Simulation summary

| Compound | Case | Functional | Remark | Result |
|---|---|---|---|---|
| polar Pca2₁ HfO$_2$ with cation-site fractions of 6.25% Ca and 12.5% Nb | stress-free, one quasi-random Hf26Nb4Ca2O64 cell, single domain, axis 1 the long one and 3 along the polarization as counted from fluorite | HSE06 | not checked against measurements; linear only in small strains | elastic modulus C44 87 GPa; elastic modulus C55 74 GPa; elastic modulus C66 116 GPa |
| bare (0001)-oriented titanium surface | surface Ti atom (bonded to 9 Ti, and to O of the adsorbate; level with the adsorbate-free surface's top heavy atom; one of 2 alike) beside the adsorbed product of the step H2O → OH* + H* (H2O dissociates at a bond to H), coverage 0.84 per nm² | r2SCAN on r2SCAN+rVV10 geometries | the product may have lower forms | ground-state QTAIM charge of Ti 0.09 e; q$_{Bader}$(Ti) with the core hole (hole charge included) -0.51 e |
| rutile titanium dioxide | complex of F on the O site and Al on the Ti site, charge 0, atom: F with 1 Al at 1.91 Å, 2 Ti at 2.16 to 2.18 Å and 1 O at 2.47 Å, part of the defect | HSE06 ΔSCF on r2SCAN geometries | such values missed their lab check, which had only other elements | F 1s core-level binding energy shift relative to substitutional F on the O site in charge state +1 0.17 eV |
| Si(111), each top Si atom capped by one F, after adsorption of 3.5 F nm⁻² | 1.15 nm² cell | RPBE//r2SCAN+rVV10 | a rebuilt layer, which a real surface needn't reach; r2SCAN+rVV10 missed its lab check on level shifts | E$_{vac}$(modified) − E$_{vac}$(unmodified), each relative to the potential deep in the slab -0.28 eV |
| Pca2_1 Hf$_{0.5}$Zr$_{0.5}$O$_2$ (001) slab in vacuum (6 cation layers) | polar axis c, Hf and Zr in alternate planes, 1×2 cell, with 2 × (OH⁻ added on the positive face and H⁺ added on the negative face), doped with 1 Mg for Hf and 1 O vacancy per 53 Å² cell, dopants in the outermost cation layer at the polarization's positive face | one-shot HSE06 on r2SCAN+rVV10 orbitals and geometries | not checked against measurements; sensitive to the arrangement of H; the k-mesh can miss a band edge | ionization energy (IE) of the surface toward which the polarization points 7.63 eV; IP (P⁻ surface) 6.32 eV; electron affinity (EA) on the face with positive polarisation charge 2.67 eV; E$_{ea}$ (negatively polarised face) 1.37 eV; theoretical bandgap energy (counting any surface states) 4.96 eV |
| amorphous In-Ga-Zn-O (In:Ga:Zn = 2:3:1) | Ga atom (neighbours O at 1.82, 1.85, 1.88 and 1.89 Å; nearest metal Ga at 2.79 Å), defect-free, quenched sample 7 | r²SCAN | not checked against measurements; a learned potential made the glass | initial-state gallium 1s core-electron binding energy minus its mean value in the film without defects -0.44 eV |
| amorphous In-Zn oxide (In:Zn = 2:1) | O atom (bonded to 3 In and 1 Zn; 2.52 Å from the defect) at an O vacancy holding one H (charge +1; as H on metal; the missing O was bonded to 3 In and 1 Zn; nearest metals In at 2.0 Å, Zn at 2.2 Å, In at 2.2 Å, In at 2.7 Å and Zn at 3.3 Å) | HSE06 on r2SCAN geometries | such values missed their lab check; a learned potential made the glass | ¹⁷O quadrupolar coupling constant C_Q 5.67 MHz |
| bare wurtzite ZnO(10-10) surface | C atom (in CH3; bonded to 3 H, and to Zn of the surface; one of 2 alike) of the adsorbed product of the step AlMe2* → AlMe* + Me* (earlier: AlMe3 monomer dissociates at its bond to Me), coverage 0.75 per nm² | HSE06 ΔSCF on r2SCAN+rVV10 geometries | not checked against measurements; the product may have lower forms | shift in C 1s binding energy from that of C bonded to 3 H and Al in gaseous trimethylaluminum (TMA) -1.87 eV |